compound & space group & functional & remark & lowest ω_opt(Γ) (< 0 if imaginary) [cm⁻¹] \\
\hline
Ba2RhNi2 intermetallic & #166 & r2SCAN meta-GGA & - & 26.76 \\
Ti4CuGaN2 & P-6m2 & DFT (PBEsol) & - & 76.28 \\
Sr2SiO4 (strontium orthosilicate) & #70 & rigid-ion Morse (force field) & - & 52.66 \\
RuCo4Al5 intermetallic & #123 & DFT (PBEsol) & - & 99.87 \\
Ta8Co intermetallic & #139 & PET-OMat-S (machine-learned potential) & - & 83.93 \\
RbO4Br & #62 & MACE-MPA-0 (machine-learned potential) & - & -35.71 \\
CoPt2Cu2 intermetallic & #166 & DFT (PBEsol) & - & 57.33 \\
Ca4Ag2Ga intermetallic & #166 & DFT (PBEsol) & - & 60.15 \\
sodium gallium iodide (Na3GaI4) & #139 & DFT (PBEsol) & - & 30.78 \\
K2Pd3Te4 & Fmmm & DFT (PBEsol) & - & 46.60 \\
ScSiSe3 & #148 & rVV10 & - & 73.78 \\
Pd3Ni2 intermetallic & #15 & MEAM (force field) & - & 88.01 \\
Sr4ZnIn3 & P4/mmm & MACE-MPA-0 (machine-learned potential) & - & 42.48 \\
Fe6Ga & R-3m & DFT (PBEsol) & - & 153.9 \\
Ni2InSn2 intermetallic & #59 & DFT (PBEsol) & - & 51.11 \\
indium aluminum sulfide (InAlS2) & #12 & DFT-LDA & - & 50.50 \\
Co3Cu intermetallic & #166 & MEAM (force field) & - & 94.05 \\
rubidium manganese mercury chloride (Rb2MnHgCl6) & #225 & DFT (PBEsol) & not the ground state & -42.72 \\
Nb2Ni intermetallic & #140 & DFT (PBEsol) & - & 94.35 \\
Mg4Zn3 intermetallic & #176 & DFT (PBEsol) & - & 52.82 \\
Ta7Ir6 intermetallic & #166 & DFT (PBEsol) & - & -32.07 \\
YAgSSe & P21 & optPBE-vdW & - & 34.03 \\
tantalum niobium phosphide (Ta2NbP3) & #155 & DFT (PBEsol) & - & 147.2 \\
Mg4In3Ga2 intermetallic & #12 & DFT (PBEsol) & - & 52.24 \\
Co2PdNi2 intermetallic & #139 & EAM (force field) & - & 105.0 \\
cesium lithium mercury fluoride (CsLiHgF6) & #149 & PET-MAD-S 1.6 (machine-learned potential) & - & 52.01 \\
Ti2VSi3 & Amm2 & PET-MAD-S 1.6 (machine-learned potential) & - & 166.7 \\
Ga2TeSe & C2/m & PET-OMAD-S+D3(BJ) (machine-learned potential) & - & 21.71 \\
VRuGa intermetallic & #107 & DFT (PBEsol) & - & 189.2 \\
CaIr2SiGe & I4mm & DFT (PBEsol) & - & 124.3 \\
platinum tin niobium sulfide (PtSn2Nb2S10) & #8 & PET-MAD-S 1.6+D3(BJ) (machine-learned potential) & - & 34.94 \\
VGe2O6 & #15 & r2SCAN meta-GGA & - & 75.59 \\